Simulation summary

Within GGA-PBEsol, ordered Cd0.2Mg0.8Se0.2Te0.8 (space group Imm2) is found to have a softest optical mode frequency at q = 0 (negative if unstable) of 33.74 cm^-1. Within MACE-MPA-0 (machine-learned potential), Al3 As1 B1 P3 (space group P3m1) is found to have a softest optical mode frequency at q = 0 (negative if unstable) of 66.07 cm^-1.